| Formula | Symmetry | Case | observed | Functional | Remark | Surface energy γ [J/m^2] |
|---|---|---|---|---|---|---|
| HfO4V | P-42_1m | (100) facet, 4.7 Å thin film | - | WC | doubtful: it includes the strain energy of another functional's geometry | 1.1 |
| GeN4Si2 | P2_1/m | (010) facet, 7.5 Å thin film | - | GGA-PBEsol | doubtful: it includes the strain energy of another functional's geometry | 2.5 |
| rutile O2Sn | - | (001) facet, 9.7 Å thin film | - | rigid-ion Morse (force field) | - | 2.5 |
| SiO2 | R32 | (10-10) surface, 4.6 Å film | SiO2 (quartz, P3121): surface energy 1.03 J/m² ((10-10) face) | MACE-MPA-0 (machine-learned potential) | - | 1.1 |
| HfZrCN | R3m | (11-20) surface, 9.7 Å film | - | r²SCAN | - | 3.3 |
| L12 Fe3Pt | - | (111) facet, 8.6 Å thin film | - | GGA-PBE | - | 1.9 |
| ferroelectric LiO3Ta | - | (11-20) facet, 7.7 Å thin film | - | MACE-MPA-0+D3(BJ) (machine-learned potential) | - | 1.6 |
| AlGaSb2 | P3m1 | (11-20) facet, 4.4 Å thin film | - | r²SCAN | doubtful: it includes the strain energy of another functional's geometry | 0.5 |
| tetragonal HfO2 | - | (100) facet, 7.1 Å thin film | - | revPBE | doubtful: it includes the strain energy of another functional's geometry | 0.8 |
| AsGaNi2 | Pmc2_1 | (010) facet, 11.4 Å thin film | - | PET-OMat-S (machine-learned potential) | - | 1.3 |
| CdZnF4 | Cmmm | (100) surface, 13.9 Å film | - | GGA-PBEsol | - | 0.5 |
| FNZr | F-43m | (110) facet, 3.6 Å thin film | - | GGA-PBEsol | - | 0.7 |
| L12 LaPd3 | Pm-3m | (111) facet, 4.8 Å thin film | - | GGA-PBE | doubtful: it includes the strain energy of another functional's geometry | 0.9 |
| CoPd | C2/m | (001) facet, 13.1 Å thin film | - | MACE-MPA-0 (machine-learned potential) | - | 1.7 |
| GeO4Sn | P-42_1m | (001) facet, 12.2 Å thin film | - | PBE+D3(BJ) | doubtful: it includes the strain energy of another functional's geometry | 2.4 |
| α-Cr | - | (110) facet, 16.1 Å thin film | Cr (Im-3m): mean surface energy 2.3 J/m² (at the melting point) | GGA-PBE | doubtful | 3.2 |
| CHfNTi | R3m | (11-20) facet, 6.3 Å thin film | - | GGA-PBEsol | - | 3.3 |
| CNSc2 | P4/mmm | (110) facet, 4.6 Å thin film | - | r²SCAN | - | 1.4 |
| Cu2ClBr | Pmc21 | (010) surface, 19.9 Å film | - | PET-OMAD-S (machine-learned potential) | - | -0.1 |
| CHf2N2Zr | P-3m1 | (10-10) facet, 8.4 Å thin film | - | PET-OMat-S (machine-learned potential) | - | 2.5 |
| O4RuTi | I4_1md | (110) facet, 9.3 Å thin film | - | PW91 | doubtful: it includes the strain energy of another functional's geometry | 1.2 |
| CrO4Pb | Cmmm | (010) facet, 13.4 Å thin film | - | MACE-MPA-0 (machine-learned potential) | - | 0.5 |
| WMoSi4 | P4/mmm | (110) surface, 9.0 Å film | - | PET-OMat-S (machine-learned potential) | - | 2.0 |
| layered hexagonal AlN | P6_3/mmc | (10-10) facet, 14.3 Å thin film | - | CHGNet 0.3.0 (machine-learned potential) | - | 1.4 |